Computed values

compound	case	method	remark	result
gaseous AsOCl	name: chlorooxoarsenic	binary-encounter-Bethe (BEB) theory on Hartree-Fock orbitals with an ωB97M-V threshold	this method missed its lab check	peak total electron-impact ionization cross section 7.54 Å²
gaseous SiH(OEt)	name: ethoxohydridosilicon	binary-encounter-Bethe (BEB) theory on G0W0 levels//ωB97X-D3(BJ)	this method missed its lab check	peak total electron-impact ionization cross section 11.4 Å²
gaseous CClBrI	name: bromochloroiodomethyl radical	binary-encounter-Bethe (BEB) theory on Hartree-Fock orbitals with an ωB97M-V threshold	this method missed its lab check	peak total electron-impact ionization cross section 13.6 Å²
gaseous ZnMe2(thf)	name: dimethyl(tetrahydrofuran)zinc	binary-encounter-Bethe (BEB) theory on G0W0 levels//ωB97X-D3(BJ)	this method missed its lab check	peak total electron-impact ionization cross section 22.1 Å²
gaseous Se(vinyl)Cl	name: chloro(vinyl)selenium	binary-encounter-Bethe (BEB) theory on Hartree-Fock orbitals with an ωB97M-V threshold	this method missed its lab check	peak total electron-impact ionization cross section 11.8 Å²
gaseous SbH2(vinyl)	name: dihydrido(vinyl)antimony	binary-encounter-Bethe (BEB) theory on Hartree-Fock orbitals with an ωB97M-V threshold	this method missed its lab check	peak total electron-impact ionization cross section 10.3 Å²
gaseous SiCl2(SMe)	name: dichloro(methanethiolato)silicon	binary-encounter-Bethe (BEB) theory on Hartree-Fock orbitals with an ωB97M-V threshold	this method missed its lab check	peak total electron-impact ionization cross section 15.3 Å²
gaseous Mg(NH2)	name: amidomagnesium	binary-encounter-Bethe (BEB) theory on Hartree-Fock orbitals with an ωB97M-V threshold	this method missed its lab check	peak total electron-impact ionization cross section 6.31 Å²
gaseous AsH2(NiPr2)	name: (diisopropylamino)arsine	binary-encounter-Bethe (BEB) theory on Hartree-Fock orbitals with an ωB97M-V threshold	this method missed its lab check	peak total electron-impact ionization cross section 22.6 Å²
gaseous GaCl3(AsH3)	name: (arsine)trichlorogallium	binary-encounter-Bethe (BEB) theory on G0W0 levels//ωB97X-D3(BJ)	this method missed its lab check	peak total electron-impact ionization cross section 17.9 Å²
gaseous P(SH)3	name: tris(sulfanyl)phosphine	binary-encounter-Bethe (BEB) theory on G0W0 levels//ωB97X-D3(BJ)	this method missed its lab check	peak total electron-impact ionization cross section 16.8 Å²
gaseous TiCp(OH)3	name: (cyclopentadienyl)trihydroxotitanium	binary-encounter-Bethe (BEB) theory on G0W0 levels//ωB97X-D3(BJ)	not checked against measurements	peak total electron-impact ionization cross section 21.8 Å²; electron energy at the peak of the ionization cross section 80 eV